First-principles data

r²SCAN+rVV10 run on Rb2GeBr6 [P63mc] finished: ρ = 4.28 g/cc, decomposition energy (negative if stable) = 19 meV/atom, energy of cohesion = 2.86 eV/atom
PBE+U run on Fe2O(PO4) [C2/c] finished: ρ = 3.97 g/cc; vs experiment: Fe2O(PO4) (Pnma): density 4.18 g/cm³ (single crystal, direct density measurement)
r²SCAN run on ScMg3Cu4 [Im-3m] finished: ρ = 4.89 g/cc, decomposition energy (negative if stable) = 108 meV/atom, energy of cohesion = 3.16 eV/atom, density of states at the Fermi level = 0.52 per eV per atom
r²SCAN run on LaCdSb2 [P4/nmm] finished: ρ = 7.26 g/cc, energy of cohesion = 3.29 eV/atom, density of states at the Fermi level = 0.60 per eV per atom
r²SCAN run on Li2ZrN2 [P-3m1] finished: ρ = 4.37 g/cc, decomposition energy (negative if stable) = -114 meV/atom, energy of cohesion = 5.00 eV/atom
r²SCAN run on MnNi4P [P3m1] finished: ρ = 7.83 g/cc, decomposition energy (negative if stable) = 131 meV/atom, energy of cohesion = 4.48 eV/atom, density of states at the Fermi level = 0.43 per eV per atom
r²SCAN run on Mg4MnS5 [I4/mmm] finished: ρ = 2.96 g/cc, decomposition energy (negative if stable) = 11 meV/atom, energy of cohesion = 4.04 eV/atom
r²SCAN run on anatase HfO2 finished: ρ = 8.32 g/cc, energy of cohesion = 7.78 eV/atom; vs experiment: HfO2 (phase not stated): density 10.01 g/cm³, cohesive energy 7.815 eV per atom (heats of formation)
r²SCAN run on Y2NiSi2 [C2/m] finished: ρ = 5.14 g/cc, energy of cohesion = 5.30 eV/atom, density of states at the Fermi level = 0.46 per eV per atom
r²SCAN+rVV10 run on Lu2HfH2O4 [P42/nmc] finished: ρ = 9.67 g/cc, decomposition energy (negative if stable) = 89 meV/atom, energy of cohesion = 6.42 eV/atom
r²SCAN run on Cs3K(O2)2 [Pm] finished: ρ = 4.09 g/cc, energy of cohesion = 2.92 eV/atom
GGA-PBE run on LaAl [Cmcm] finished: ρ = 4.67 g/cc, decomposition energy (negative if stable) = 58 meV/atom, energy of cohesion = 4.18 eV/atom, density of states at the Fermi level = 1.01 per eV per atom
r²SCAN run on Cs5AgTe2Se [Cccm] finished: ρ = 3.88 g/cc, decomposition energy (negative if stable) = 83 meV/atom, energy of cohesion = 2.51 eV/atom
r²SCAN run on YIrBe [Pnma] finished: ρ = 9.56 g/cc, energy of cohesion = 5.70 eV/atom, density of states at the Fermi level = 0.55 per eV per atom
r²SCAN run on Ra2YBiO6 [Fm-3m] finished: ρ = 8.57 g/cc, decomposition energy (negative if stable) = -119 meV/atom, energy of cohesion = 5.23 eV/atom
r²SCAN+rVV10 run on GdCI [C2/m] finished: ρ = 6.52 g/cc, decomposition energy (negative if stable) = -35 meV/atom, energy of cohesion = 5.52 eV/atom, density of states at the Fermi level = 0.21 per eV per atom
r²SCAN run on SrCoPH [P4/nmm] finished: ρ = 4.66 g/cc, decomposition energy (negative if stable) = -9 meV/atom, energy of cohesion = 3.86 eV/atom, density of states at the Fermi level = 0.23 per eV per atom
GGA-PBE run on dolomite-type MgSn(BO3)2 finished: ρ = 4.35 g/cc, energy of cohesion = 5.87 eV/atom
GGA-PBE run on ceria (CeO2) finished: ρ = 7.01 g/cc, energy of cohesion = 6.97 eV/atom; vs experiment: density 7.216 g/cm³ (X-ray diffraction)
r²SCAN run on Mn3Ir3Ge2B [P-62m] finished: ρ = 12.32 g/cc, decomposition energy (negative if stable) = 6 meV/atom, energy of cohesion = 5.42 eV/atom, density of states at the Fermi level = 0.17 per eV per atom
r²SCAN run on NaBe4P3 [P-3m1] finished: ρ = 2.16 g/cc, decomposition energy (negative if stable) = 29 meV/atom, energy of cohesion = 3.70 eV/atom
r²SCAN run on ThPt2Ge2 [P4/nmm] finished: ρ = 13.38 g/cc, energy of cohesion = 6.00 eV/atom, density of states at the Fermi level = 0.34 per eV per atom
r²SCAN run on FeBeSi [Fdd2] finished: ρ = 5.38 g/cc, energy of cohesion = 4.65 eV/atom; vs experiment: FeBeSi (Γ): density 5.13 g/cm³
r²SCAN+rVV10 run on Tl3BiSe4 [I-43m] finished: ρ = 8.30 g/cc, decomposition energy (negative if stable) = 167 meV/atom, energy of cohesion = 2.82 eV/atom, density of states at the Fermi level = 0.63 per eV per atom
r²SCAN+rVV10 run on Rb3AuO2 [P42/mnm] finished: ρ = 5.47 g/cc, decomposition energy (negative if stable) = 12 meV/atom, energy of cohesion = 3.13 eV/atom
r²SCAN run on Ca3Mg2N2F4 [Immm], without spin polarization finished: ρ = 2.94 g/cc, energy of cohesion = 4.81 eV/atom
r²SCAN+rVV10 run on FeOCl·H2O [P-1] finished: ρ = 3.05 g/cc, decomposition energy (negative if stable) = 30 meV/atom, energy of cohesion = 4.02 eV/atom
r²SCAN+U run on β-Mn2V2O7 [C2/m] finished: ρ = 3.85 g/cc; vs experiment: density 3.79 g/cm³ (thortveitite type, pycnometry)
GGA-PBE run on monoclinic In2Ge2O7 finished: ρ = 5.45 g/cc, decomposition energy (negative if stable) = -15 meV/atom, energy of cohesion = 4.68 eV/atom
r²SCAN run on CsLi2BS3 [Pmmn] finished: ρ = 2.84 g/cc, decomposition energy (negative if stable) = 56 meV/atom, energy of cohesion = 3.89 eV/atom
r²SCAN run on Rb2TiH6 [Fm-3m] finished: ρ = 2.19 g/cc, decomposition energy (negative if stable) = 180 meV/atom, energy of cohesion = 2.36 eV/atom
r²SCAN+rVV10 run on VMnNi6 [Cmmm] finished: ρ = 8.73 g/cc, energy of cohesion = 4.89 eV/atom, density of states at the Fermi level = 0.829 per eV per atom